Calculated properties

Q: What does SOGGA give for cubic perovskite SrFeO3 (Pm-3m)?
A: The density of states within about 0.2 eV of the Fermi level is 0.223 states/eV per atom, the spin polarisation near the Fermi level is -29.80 % and the largest spin moment on one atom is 2.783 μB.
In the lab, it shows an ordered moment of 2.7 μB (cubic perovskite, for Fe, spiral order, near-stoichiometric oxygen).

Task: estimate the WC result for Ta3Ga (P4/mmm) (remark: doubtful).
Answer: mean Fermi velocity 4.122 10⁵ m/s

Q: What does r²SCAN give for ScAgSSe (R3m)?
A: The electron effective mass is 0.72 m_e.

Q: What does PET-OMat-S (machine-learned potential) give for Sc4GaAs5 (Imm2)?
A: The lowest optical phonon at the zone centre (negative if imaginary) is 33.13 cm⁻¹.